Relaxed structures from a DFT study of these cases:
- Mo(CO)6 adsorbed on a full inhibitor layer of butyltrihydroxysilane (bound by Si(nBu)(OH)3 → SiC4H11O3* + ½ H2; 5.6 per nm²) on bare TiN(100)
- the reaction [C4H11O3Si]* + Mo(CO)6 → [C4H11O3Si]Mo(CO)5* + CO at a full inhibitor layer of butyltrihydroxysilane (bound by Si(nBu)(OH)3 → SiC4H11O3* + ½ H2; 5.6 per nm²) on bare TiN(100)
- the reaction Mo(CO)6 → Mo(CO)5* + CO* at a full inhibitor layer of butyltrihydroxysilane (bound by Si(nBu)(OH)3 → SiC4H11O3* + ½ H2; 5.6 per nm²) on bare TiN(100)
- Mo(CO)6 adsorbed on a full inhibitor layer of butyltrihydroxysilane (bound by Si(nBu)(OH)3 → SiC4H11O3* + ½ H2; 5.6 per nm²), less one molecule per cell, on bare TiN(100)
- the reaction [C4H11O3Si]* + Mo(CO)6 → [C4H11O3Si]Mo(CO)5* + CO at a full inhibitor layer of butyltrihydroxysilane (bound by Si(nBu)(OH)3 → SiC4H11O3* + ½ H2; 5.6 per nm²), less one molecule per cell, on bare TiN(100)
- the reaction Mo(CO)6 → Mo(CO)5* + CO* at a full inhibitor layer of butyltrihydroxysilane (bound by Si(nBu)(OH)3 → SiC4H11O3* + ½ H2; 5.6 per nm²), less one molecule per cell, on bare TiN(100)

They can include metastable forms and reference structures, such as a clean host or a free molecule. Learned potentials proposed many of the starting structures, and made any amorphous part.

A slab (C46H110MoN80O36Si10Ti80), relaxed in r2SCAN+rVV10 with the first 80 atoms held:
363
Lattice="13.3585 0 0 0 13.3585 0 0 0 35" pbc="T T F"
N 0 0 6
N 6.679 0 6
Ti 4.676 0.668 6
Ti 11.355 0.668 6
N 2.672 1.336 6
N 9.351 1.336 6
Ti 0.668 2.004 6
Ti 7.347 2.004 6
N 5.343 2.672 6
N 12.023 2.672 6
Ti 3.34 3.34 6
Ti 10.019 3.34 6
N 1.336 4.008 6
N 8.015 4.008 6
Ti 6.011 4.676 6
Ti 12.691 4.676 6
N 4.008 5.343 6
N 10.687 5.343 6
Ti 2.004 6.011 6
Ti 8.683 6.011 6
N 0 6.679 6
N 6.679 6.679 6
Ti 4.676 7.347 6
Ti 11.355 7.347 6
N 2.672 8.015 6
N 9.351 8.015 6
Ti 0.668 8.683 6
Ti 7.347 8.683 6
N 5.343 9.351 6
N 12.023 9.351 6
Ti 3.34 10.019 6
Ti 10.019 10.019 6
N 1.336 10.687 6
N 8.015 10.687 6
Ti 6.011 11.355 6
Ti 12.691 11.355 6
N 4.008 12.023 6
N 10.687 12.023 6
Ti 2.004 12.691 6
Ti 8.683 12.691 6
Ti 0 0 8.112
Ti 6.679 0 8.112
N 4.676 0.668 8.112
N 11.355 0.668 8.112
Ti 2.672 1.336 8.112
Ti 9.351 1.336 8.112
N 0.668 2.004 8.112
N 7.347 2.004 8.112
Ti 5.343 2.672 8.112
Ti 12.023 2.672 8.112
N 3.34 3.34 8.112
N 10.019 3.34 8.112
Ti 1.336 4.008 8.112
Ti 8.015 4.008 8.112
N 6.011 4.676 8.112
N 12.691 4.676 8.112
Ti 4.008 5.343 8.112
Ti 10.687 5.343 8.112
N 2.004 6.011 8.112
N 8.683 6.011 8.112
Ti 0 6.679 8.112
Ti 6.679 6.679 8.112
N 4.676 7.347 8.112
N 11.355 7.347 8.112
Ti 2.672 8.015 8.112
Ti 9.351 8.015 8.112
N 0.668 8.683 8.112
N 7.347 8.683 8.112
Ti 5.343 9.351 8.112
Ti 12.023 9.351 8.112
N 3.34 10.019 8.112
N 10.019 10.019 8.112
Ti 1.336 10.687 8.112
Ti 8.015 10.687 8.112
N 6.011 11.355 8.112
N 12.691 11.355 8.112
Ti 4.008 12.023 8.112
Ti 10.687 12.023 8.112
N 2.004 12.691 8.112
N 8.683 12.691 8.112
N 0.002 0.001 10.242
Ti 4.675 0.671 10.235
Ti 11.356 0.667 10.218
N 9.353 1.337 10.242
Ti 0.667 2.007 10.236
Ti 7.349 2.003 10.218
N 5.345 2.673 10.243
Ti 3.341 3.339 10.219
Ti 10.018 3.343 10.235
N 1.338 4.009 10.244
Ti 6.01 4.678 10.236
Ti 12.693 4.674 10.219
N 10.689 5.345 10.243
Ti 2.003 6.014 10.236
Ti 8.685 6.01 10.218
N 6.681 6.68 10.242
Ti 4.677 7.345 10.218
Ti 11.354 7.35 10.236
N 2.673 8.016 10.242
Ti 0.669 8.681 10.218
Ti 7.346 8.686 10.235
N 12.024 9.352 10.242
Ti 3.339 10.022 10.235
Ti 10.02 10.017 10.218
N 8.017 10.688 10.242
Ti 6.013 11.353 10.218
Ti 12.69 11.358 10.235
N 4.009 12.024 10.242
Ti 2.005 12.689 10.218
Ti 8.682 12.694 10.235
N 6.679 0 10.262
N 2.671 1.336 10.263
N 12.022 2.672 10.263
N 8.015 4.008 10.263
N 4.007 5.344 10.264
N -0.001 6.679 10.264
N 9.35 8.015 10.263
N 5.343 9.351 10.263
N 1.335 10.687 10.263
N 10.686 12.023 10.262
Ti 0 0.003 12.323
N 4.669 0.68 12.323
N 11.361 0.657 12.276
Ti 9.352 1.339 12.323
N 0.662 2.016 12.324
N 7.354 1.993 12.277
Ti 5.345 2.675 12.324
N 3.347 3.329 12.278
N 10.013 3.351 12.324
Ti 1.337 4.011 12.325
N 6.005 4.687 12.324
N 12.698 4.665 12.277
Ti 10.688 5.346 12.323
N 1.997 6.023 12.325
N 8.689 6 12.277
Ti 6.679 6.682 12.323
N 4.682 7.336 12.277
N 11.348 7.359 12.325
Ti 2.672 8.018 12.323
N 0.674 8.672 12.277
N 7.34 8.695 12.324
Ti 12.022 9.353 12.322
N 3.333 10.031 12.324
N 10.025 10.007 12.276
Ti 8.015 10.689 12.322
N 6.017 11.343 12.276
N 12.684 11.366 12.323
Ti 4.008 12.025 12.322
N 2.01 12.679 12.276
N 8.676 12.702 12.323
Ti 6.683 0.003 12.417
Ti 2.675 1.339 12.419
Ti 12.027 2.674 12.42
Ti 8.019 4.011 12.42
Ti 4.011 5.346 12.422
Ti 0.003 6.682 12.422
Ti 9.353 8.017 12.42
Ti 5.346 9.354 12.418
Ti 1.338 10.689 12.418
Ti 10.69 12.025 12.418
O 0.172 0.069 14.41
O 2.534 1.254 14.389
O 9.524 1.406 14.411
O 11.886 2.592 14.389
O 5.518 2.743 14.413
O 7.878 3.93 14.39
O 1.511 4.079 14.417
O 3.869 5.265 14.394
O 10.859 5.412 14.412
O 13.22 6.596 14.394
O 6.848 6.748 14.411
O 9.21 7.93 14.391
O 2.842 8.084 14.412
O 5.203 9.269 14.389
O 12.19 9.419 14.41
O 1.194 10.604 14.389
O 8.184 10.755 14.408
O 10.546 11.94 14.388
O 4.177 12.093 14.408
O 6.54 13.277 14.387
H 9.128 0.633 14.953
H 5.122 1.971 14.955
H 1.115 3.307 14.959
H 10.463 4.64 14.955
H 6.453 5.977 14.956
H 2.446 7.315 14.958
H 11.795 8.647 14.954
H 7.788 9.983 14.952
H 3.78 11.321 14.952
H 13.133 12.656 14.953
H 3.675 1.054 15.224
H 13.028 2.39 15.228
H 9.02 3.725 15.229
H 5.011 5.062 15.233
H 1.004 6.399 15.236
H 10.351 7.73 15.226
H 6.344 9.068 15.223
H 2.335 10.405 15.223
H 11.686 11.741 15.222
H 7.68 13.076 15.221
Si 1.279 0.875 15.338
Si 10.632 2.212 15.339
Si 6.625 3.551 15.34
Si 2.617 4.888 15.347
Si 11.964 6.219 15.342
Si 7.955 7.555 15.34
Si 3.948 8.893 15.338
Si 13.297 10.228 15.337
Si 9.291 11.562 15.336
Si 5.285 12.899 15.335
O 4.541 0.935 15.775
O 0.535 2.27 15.779
O 9.886 3.606 15.78
O 5.878 4.943 15.784
O 1.87 6.282 15.787
O 11.217 7.613 15.779
O 7.21 8.951 15.775
O 3.202 10.29 15.774
O 12.552 11.624 15.774
O 8.547 12.957 15.774
H 11.432 0.268 16.556
H 7.422 1.606 16.557
H 3.404 2.946 16.578
H 12.736 4.272 16.581
H 8.724 5.61 16.593
H 4.706 6.952 16.615
H 0.722 8.287 16.582
H 10.064 9.613 16.569
H 6.049 10.946 16.573
H 2.062 12.285 16.566
C 11.145 1.283 16.854
C 7.14 2.622 16.855
C 3.126 3.966 16.869
C 12.465 5.295 16.866
C 8.454 6.636 16.868
C 4.45 7.986 16.871
C 0.44 9.309 16.862
C 9.794 10.635 16.856
C 5.79 11.973 16.855
C 1.787 13.306 16.856
H 2.73 0.404 17.177
H 12.081 1.747 17.182
H 8.078 3.082 17.184
H 4.066 4.425 17.196
H 0.05 5.749 17.189
H 9.398 7.092 17.188
H 5.4 8.439 17.178
H 1.377 9.774 17.188
H 10.738 11.088 17.179
H 6.74 12.419 17.168
H 9.238 0.78 17.764
H 5.226 2.138 17.761
H 1.207 3.499 17.775
H 10.557 4.815 17.785
H 6.551 6.153 17.794
H 2.557 7.52 17.825
H 11.889 8.817 17.772
H 7.886 10.154 17.773
H 3.891 11.501 17.792
H 13.244 12.813 17.777
C 10.194 1.221 18.053
C 6.188 2.563 18.054
C 2.171 3.92 18.067
C 11.51 5.267 18.065
C 7.498 6.624 18.065
C 3.5 8.013 18.073
C 12.838 9.277 18.056
C 8.84 10.606 18.054
C 4.844 11.962 18.06
C 0.837 13.269 18.057
H 3.252 9.053 18.32
H 0.609 0.935 18.375
H 9.975 2.238 18.401
H 5.984 3.58 18.412
H 1.972 4.941 18.417
H 11.289 6.294 18.381
H 7.261 7.655 18.355
H 12.607 10.303 18.367
H 8.617 11.632 18.371
H 4.617 12.993 18.357
H 7.011 0.73 18.803
H 2.979 2.09 18.835
H 11.044 12.768 18.82
H 12.356 3.48 18.895
H 0.342 7.502 18.895
H 9.694 8.823 18.88
H 5.703 10.195 18.914
H 1.697 11.486 18.878
H 8.37 4.874 18.951
H 4.373 6.309 19.048
C 10.797 0.411 19.195
C 6.778 1.731 19.188
C 2.752 3.096 19.211
C 12.108 4.494 19.236
C 0.081 8.514 19.231
C 9.438 9.833 19.224
C 5.454 11.214 19.239
C 1.443 12.497 19.223
C 8.103 5.893 19.259
C 4.116 7.346 19.297
H 11.753 0.862 19.487
H 7.737 2.164 19.493
H 3.713 3.527 19.513
H 13.062 4.953 19.519
H 9.046 6.378 19.535
H 5.067 7.841 19.529
H 1.027 8.986 19.514
H 10.388 10.297 19.511
H 6.41 11.681 19.504
H 2.395 12.962 19.504
H 4.9 1.172 20.128
H 0.876 2.542 20.152
H 10.251 3.921 20.211
H 6.265 5.287 20.246
H 11.585 7.934 20.2
H 7.579 9.259 20.185
H 3.603 10.673 20.232
H 12.95 11.918 20.198
H 8.94 13.187 20.156
C 9.896 0.293 20.414
C 5.866 1.608 20.398
C 1.836 2.988 20.422
H 2.299 6.802 20.354
C 12.529 8.426 20.447
C 8.527 9.74 20.439
C 0.54 12.403 20.444
C 11.198 4.41 20.453
C 7.186 5.832 20.473
C 3.217 7.371 20.524
C 4.557 11.15 20.466
H 0.308 0.036 20.842
H 9.681 1.274 20.84
H 5.668 2.59 20.836
H 10.963 5.405 20.841
H 6.901 6.833 20.808
H 2.93 8.394 20.78
H 12.29 9.419 20.835
H 8.295 10.731 20.838
H 1.634 3.972 20.853
H 4.339 12.15 20.852
H 6.314 0.976 21.169
H 2.284 2.369 21.203
H 8.992 9.159 21.239
H 1.013 11.826 21.242
H 10.362 13.044 21.194
H 11.667 3.841 21.259
H 7.678 5.33 21.308
H 13 7.859 21.252
H 5.027 10.58 21.271
H 3.719 6.94 21.391
O 4.173 4.549 22.144
O 8.397 2.9 22.346
C 4.84 4.121 22.967
C 7.539 3.041 23.085
O 4.823 0.453 23.709
C 5.257 1.473 23.982
Mo 6.023 3.325 24.438
C 6.783 5.193 24.832
O 7.204 6.235 25.028
C 4.526 3.634 25.814
C 7.201 2.498 25.908
O 3.698 3.812 26.579
O 7.856 2.036 26.72

A slab (C46H110MoN80O36Si10Ti80), relaxed in r2SCAN+rVV10 with the first 80 atoms held:
363
Lattice="13.3585 0 0 0 13.3585 0 0 0 35" pbc="T T F"
N 0 0 6
N 6.679 0 6
Ti 4.676 0.668 6
Ti 11.355 0.668 6
N 2.672 1.336 6
N 9.351 1.336 6
Ti 0.668 2.004 6
Ti 7.347 2.004 6
N 5.343 2.672 6
N 12.023 2.672 6
Ti 3.34 3.34 6
Ti 10.019 3.34 6
N 1.336 4.008 6
N 8.015 4.008 6
Ti 6.011 4.676 6
Ti 12.691 4.676 6
N 4.008 5.343 6
N 10.687 5.343 6
Ti 2.004 6.011 6
Ti 8.683 6.011 6
N 0 6.679 6
N 6.679 6.679 6
Ti 4.676 7.347 6
Ti 11.355 7.347 6
N 2.672 8.015 6
N 9.351 8.015 6
Ti 0.668 8.683 6
Ti 7.347 8.683 6
N 5.343 9.351 6
N 12.023 9.351 6
Ti 3.34 10.019 6
Ti 10.019 10.019 6
N 1.336 10.687 6
N 8.015 10.687 6
Ti 6.011 11.355 6
Ti 12.691 11.355 6
N 4.008 12.023 6
N 10.687 12.023 6
Ti 2.004 12.691 6
Ti 8.683 12.691 6
Ti 0 0 8.112
Ti 6.679 0 8.112
N 4.676 0.668 8.112
N 11.355 0.668 8.112
Ti 2.672 1.336 8.112
Ti 9.351 1.336 8.112
N 0.668 2.004 8.112
N 7.347 2.004 8.112
Ti 5.343 2.672 8.112
Ti 12.023 2.672 8.112
N 3.34 3.34 8.112
N 10.019 3.34 8.112
Ti 1.336 4.008 8.112
Ti 8.015 4.008 8.112
N 6.011 4.676 8.112
N 12.691 4.676 8.112
Ti 4.008 5.343 8.112
Ti 10.687 5.343 8.112
N 2.004 6.011 8.112
N 8.683 6.011 8.112
Ti 0 6.679 8.112
Ti 6.679 6.679 8.112
N 4.676 7.347 8.112
N 11.355 7.347 8.112
Ti 2.672 8.015 8.112
Ti 9.351 8.015 8.112
N 0.668 8.683 8.112
N 7.347 8.683 8.112
Ti 5.343 9.351 8.112
Ti 12.023 9.351 8.112
N 3.34 10.019 8.112
N 10.019 10.019 8.112
Ti 1.336 10.687 8.112
Ti 8.015 10.687 8.112
N 6.011 11.355 8.112
N 12.691 11.355 8.112
Ti 4.008 12.023 8.112
Ti 10.687 12.023 8.112
N 2.004 12.691 8.112
N 8.683 12.691 8.112
N 0.002 0.001 10.242
Ti 4.675 0.671 10.235
Ti 11.357 0.667 10.218
N 9.353 1.337 10.242
Ti 0.668 2.007 10.235
Ti 7.349 2.003 10.218
N 5.345 2.673 10.243
Ti 3.341 3.339 10.219
Ti 10.019 3.343 10.235
N 1.338 4.009 10.243
Ti 6.011 4.678 10.235
Ti 12.693 4.674 10.219
N 10.689 5.344 10.243
Ti 2.003 6.014 10.236
Ti 8.685 6.01 10.218
N 6.681 6.68 10.242
Ti 4.677 7.345 10.219
Ti 11.354 7.35 10.236
N 2.673 8.016 10.242
Ti 0.669 8.681 10.219
Ti 7.347 8.686 10.235
N 12.024 9.352 10.242
Ti 3.339 10.022 10.235
Ti 10.02 10.017 10.218
N 8.017 10.688 10.242
Ti 6.013 11.353 10.218
Ti 12.69 11.357 10.235
N 4.009 12.024 10.242
Ti 2.005 12.689 10.218
Ti 8.683 12.693 10.235
N 6.679 0 10.262
N 2.671 1.336 10.263
N 12.023 2.672 10.263
N 8.015 4.008 10.263
N 4.007 5.344 10.264
N 0 6.679 10.264
N 9.351 8.015 10.263
N 5.343 9.351 10.263
N 1.335 10.687 10.263
N 10.686 12.023 10.262
Ti 0.001 0.003 12.322
N 4.669 0.68 12.323
N 11.362 0.657 12.276
Ti 9.352 1.339 12.322
N 0.662 2.016 12.324
N 7.354 1.993 12.277
Ti 5.345 2.675 12.323
N 3.347 3.329 12.278
N 10.013 3.351 12.324
Ti 1.338 4.011 12.325
N 6.005 4.687 12.324
N 12.698 4.664 12.278
Ti 10.688 5.346 12.323
N 1.998 6.023 12.325
N 8.69 6 12.277
Ti 6.68 6.682 12.323
N 4.682 7.336 12.277
N 11.349 7.359 12.325
Ti 2.672 8.018 12.323
N 0.674 8.671 12.277
N 7.341 8.695 12.324
Ti 12.023 9.353 12.322
N 3.333 10.031 12.324
N 10.025 10.007 12.276
Ti 8.015 10.689 12.322
N 6.018 11.343 12.276
N 12.684 11.366 12.324
Ti 4.008 12.025 12.322
N 2.01 12.679 12.276
N 8.677 12.702 12.323
Ti 6.683 0.003 12.418
Ti 2.676 1.339 12.419
Ti 12.027 2.674 12.42
Ti 8.02 4.011 12.419
Ti 4.011 5.346 12.422
Ti 0.004 6.682 12.422
Ti 9.354 8.017 12.42
Ti 5.347 9.354 12.419
Ti 1.339 10.689 12.419
Ti 10.69 12.025 12.418
O 0.172 0.07 14.41
O 2.534 1.255 14.389
O 9.524 1.405 14.41
O 11.887 2.591 14.389
O 5.518 2.743 14.412
O 7.879 3.93 14.389
O 1.512 4.079 14.417
O 3.87 5.265 14.394
O 10.86 5.412 14.412
O 13.221 6.597 14.393
O 6.849 6.749 14.412
O 9.211 7.93 14.392
O 2.842 8.084 14.412
O 5.204 9.269 14.389
O 12.19 9.42 14.411
O 1.194 10.604 14.389
O 8.184 10.755 14.409
O 10.547 11.94 14.388
O 4.178 12.093 14.409
O 6.541 13.277 14.388
H 9.129 0.633 14.953
H 5.123 1.971 14.955
H 1.116 3.307 14.959
H 10.465 4.64 14.955
H 6.454 5.978 14.956
H 2.447 7.315 14.957
H 11.796 8.648 14.955
H 7.789 9.984 14.953
H 3.781 11.322 14.953
H 13.134 12.657 14.954
H 3.676 1.055 15.226
H 13.03 2.389 15.229
H 9.022 3.724 15.229
H 5.013 5.062 15.234
H 1.006 6.398 15.237
H 10.354 7.729 15.229
H 6.345 9.068 15.226
H 2.336 10.405 15.225
H 11.687 11.741 15.224
H 7.682 13.075 15.223
Si 1.28 0.875 15.338
Si 10.633 2.211 15.338
Si 6.626 3.551 15.339
Si 2.618 4.887 15.347
Si 11.966 6.218 15.342
Si 7.956 7.554 15.34
Si 3.949 8.893 15.338
Si 13.298 10.227 15.338
Si 9.292 11.561 15.336
Si 5.286 12.899 15.336
O 4.543 0.936 15.777
O 0.536 2.27 15.781
O 9.887 3.605 15.78
O 5.879 4.943 15.784
O 1.871 6.281 15.788
O 11.219 7.613 15.781
O 7.212 8.951 15.777
O 3.204 10.289 15.775
O 12.554 11.623 15.776
O 8.548 12.957 15.775
H 11.421 0.261 16.553
H 7.419 1.604 16.554
H 3.401 2.942 16.579
H 12.733 4.268 16.578
H 8.71 5.603 16.59
H 4.697 6.946 16.606
H 0.712 8.282 16.58
H 10.055 9.608 16.569
H 6.044 10.944 16.573
H 2.056 12.283 16.568
C 11.144 1.279 16.851
C 7.141 2.621 16.853
C 3.128 3.964 16.869
C 12.467 5.292 16.864
C 8.453 6.632 16.867
C 4.449 7.98 16.868
C 0.44 9.306 16.861
C 9.794 10.633 16.856
C 5.79 11.972 16.856
C 1.787 13.305 16.856
H 2.733 0.399 17.176
H 12.085 1.735 17.177
H 8.082 3.078 17.178
H 4.07 4.42 17.192
H 0.055 5.74 17.188
H 9.403 7.077 17.185
H 5.402 8.424 17.176
H 1.382 9.762 17.184
H 10.742 11.079 17.176
H 6.742 12.414 17.169
H 9.237 0.79 17.767
H 5.232 2.136 17.77
H 1.213 3.498 17.783
H 10.553 4.827 17.78
H 6.544 6.175 17.795
H 2.549 7.534 17.818
H 11.888 8.831 17.777
H 7.885 10.168 17.779
H 3.889 11.509 17.794
H 13.242 12.824 17.782
C 10.195 1.227 18.053
C 6.194 2.567 18.056
C 2.176 3.926 18.07
C 11.512 5.266 18.063
C 7.499 6.629 18.067
C 3.5 8.007 18.071
C 12.842 9.281 18.058
C 8.843 10.613 18.057
C 4.845 11.963 18.062
C 0.839 13.275 18.059
H 3.27 9.048 18.332
H 0.618 0.943 18.377
H 9.984 2.246 18.398
H 5.988 3.585 18.408
H 1.975 4.949 18.411
H 11.303 6.292 18.387
H 7.281 7.662 18.363
H 12.622 10.309 18.372
H 8.629 11.641 18.373
H 4.626 12.995 18.363
H 7.029 0.742 18.811
H 11.033 12.771 18.828
H 2.994 2.105 18.853
H 12.337 3.463 18.878
H 8.338 4.856 18.94
H 0.327 7.495 18.892
H 9.68 8.822 18.884
H 5.691 10.188 18.911
H 1.688 11.488 18.882
H 4.342 6.274 19.019
C 10.797 0.419 19.198
C 6.795 1.745 19.19
C 2.762 3.113 19.22
C 12.101 4.476 19.228
C 0.081 8.51 19.23
C 9.439 9.837 19.226
C 5.452 11.208 19.238
C 1.443 12.501 19.225
C 8.095 5.88 19.254
C 4.107 7.312 19.284
H 11.757 0.863 19.483
H 7.754 2.183 19.486
H 3.722 3.551 19.518
H 13.06 4.922 19.515
H 9.05 6.342 19.526
H 5.068 7.785 19.52
H 1.035 8.97 19.508
H 10.396 10.291 19.506
H 6.411 11.666 19.502
H 2.399 12.96 19.502
H 4.931 1.176 20.153
H 0.888 2.562 20.167
H 10.234 3.921 20.192
H 6.245 5.318 20.248
H 11.583 7.95 20.208
H 7.579 9.285 20.202
H 3.599 10.677 20.236
H 12.95 11.937 20.209
H 8.941 13.213 20.172
H 2.279 6.795 20.337
C 9.9 0.316 20.422
C 5.894 1.626 20.409
C 1.848 3.013 20.432
C 11.188 4.393 20.443
C 8.534 9.759 20.447
C 0.543 12.418 20.45
C 7.183 5.833 20.473
C 3.212 7.336 20.515
C 12.534 8.433 20.45
C 4.557 11.15 20.468
H 0.318 0.054 20.843
H 9.692 1.302 20.84
H 5.69 2.61 20.839
H 10.968 5.387 20.842
H 6.931 6.839 20.818
H 2.952 8.36 20.792
H 12.307 9.429 20.838
H 8.314 10.755 20.841
H 1.645 4 20.856
H 4.345 12.15 20.853
H 6.356 1.007 21.181
H 2.298 2.401 21.218
H 11.646 3.807 21.243
H 8.998 9.179 21.247
H 1.016 11.843 21.249
H 10.366 13.071 21.204
H 7.666 5.31 21.301
H 13.004 7.862 21.254
H 5.025 10.578 21.272
H 3.705 6.874 21.37
O 4.193 4.514 22.212
O 8.456 2.928 22.414
C 4.86 4.064 23.023
C 7.584 3.025 23.145
O 4.91 0.356 23.657
C 5.32 1.378 23.956
Mo 6.038 3.232 24.479
C 6.745 5.1 24.963
O 7.134 6.142 25.218
C 4.51 3.448 25.837
C 7.209 2.388 25.944
O 3.663 3.573 26.591
O 7.857 1.914 26.755
